HSE06 hybrid DFT run on triclinic CuMoSe4 in P1, triclinic, P1 ordered phase, 50% dissimilar pairs finished: density of states within about 0.4 eV of the Fermi level = 0.377 states/eV per atom
GLLB-SC run on tetragonal Cs3TaSe4 in I-42m, tetragonal finished: hole mass (harmonic mean over directions) = 2.383 m_e
HSE06 hybrid DFT run on rhombohedral NiO in R-3m, rhombohedral, -0.75% uniaxial strain parallel to [1-100] finished: net magnetic moment = 0.00 μB per atom
Hartree-Fock run on tetragonal CuGa4AlTe8 in P-42m, tetragonal, -3% uniaxial strain parallel to [001] finished: calculated smallest direct gap = 6.272 eV
r2SCAN meta-GGA run on rhombohedral CdMn2GeO6 in R3, rhombohedral finished: net magnetic moment = 0.20 μB per atom
r2SCAN meta-GGA run on orthorhombic CdCoF5 in Immm, orthorhombic, FM state finished: largest spin moment on one atom = 3.264 μB
MACE-MPA-0 (machine-learned potential) run on trigonal Ga2InPAs2 in P3m1, trigonal finished: formation energy = -0.30 eV per atom
HSE06 hybrid DFT run on CuAl2-type Cr2B, under biaxial strain of +2% in the (001) plane finished: density of states within about 0.2 eV of the Fermi level = 0.376 states/eV per atom, energy relative to the unstrained cell = 13.15 meV/atom, mean in-plane stress, positive in tension = 11.14 GPa
PET-OMAD-S (machine-learned potential) run on tetragonal CaSc2CSn in P4/mmm, tetragonal finished: shear modulus (Hill average) = 72.35 GPa, Young's modulus (Hill average) = 168.8 GPa, elastic constant C11 = 200.2 GPa, elastic constant C12 = 51.09 GPa, elastic constant C13 = 22.24 GPa, elastic constant C33 = 173.1 GPa
GGA-PBEsol run on PtCu6 in Fmmm finished: density of states within about 0.2 eV of the Fermi level = 0.323 states/eV per atom
GGA-PBEsol run on orthorhombic In3AlNP3 in Amm2, orthorhombic finished: formation energy = -0.12 eV per atom
GGA-PBEsol run on rhombohedral CaCu4In2Sn in R-3m, rhombohedral finished: density of states within about 0.2 eV of the Fermi level = 0.395 states/eV per atom
PET-OMat-S (machine-learned potential) run on Sc3S4 in C2/m, -2.25% biaxial strain in the (010) plane finished: volume = 19.6 Å³ per atom
TASK run on tetragonal LaScOS2 in P4/nmm, tetragonal, keeping the LaScOSe2 lattice finished: median energy of the optical transitions = 6.410 eV
r2SCAN meta-GGA run on 211 MAX phase Nb2AlC, +2.4% uniaxial strain parallel to [11-20] finished: mean transverse strain = -0.623 %
MACE-MPA-0 (machine-learned potential) run on orthorhombic Sr2PtO4 in Cmmm, orthorhombic finished: volume = 17.0 Å³ per atom
SevenNet-l3i5 (machine-learned potential) run on Ni9AuBi2 in P4/mmm finished: volume = 13.5 Å³ per atom
GGA-PBEsol run on tetragonal GeBi2S4 in I-4m2, tetragonal (remark: without LO-TO splitting) finished: highest zone-center phonon frequency = 218 cm⁻¹
HSE06 hybrid DFT run on Cd4Hg6TeS3Se6 in Pm finished: calculated band gap = 0.25 eV
r2SCAN meta-GGA run on MgLa2CoCu in P4/mmm, on the lattice of MgLa2CoAg finished: density of states within about 0.2 eV of the Fermi level = 0.618 states/eV per atom, largest spin moment on one atom = 0.000 μB
GGA-PBEsol run on tetragonal Co2B in I4/mcm, tetragonal, FM state finished: lattice constant a = 4.901 Å, lattice constant c = 4.176 Å, density = 8.519 g/cm³, mean distance to the nearest neighbour = 2.099 Å [measured: Co2B (CuAl2 type, I4/mcm): a = 5.016, c = 4.22 Å (X-ray powder diffraction); Co2B (I4/mcm): density = 8100 kg/m³]
r2SCAN meta-GGA run on rhombohedral Zn2Cd3S3Se2 in R3m, rhombohedral finished: formation energy = -0.79 eV per atom
GGA-PBEsol run on cubic Pt7Pd in Fm-3m, cubic, under biaxial strain of +2.25% in the (001) plane finished: density of states within about 0.2 eV of the Fermi level = 1.864 states/eV per atom, energy relative to the unstrained cell = 10.69 meV/atom, mean in-plane stress, positive in tension = 4.604 GPa
PET-MAD-S 1.6+D3(BJ) (machine-learned potential) run on thiourea phase V (CH4N2S), +1.2% uniaxial strain parallel to [001] finished: energy relative to the unstrained cell = 0.082 meV/atom, uniaxial stress, positive in tension = 0.210 GPa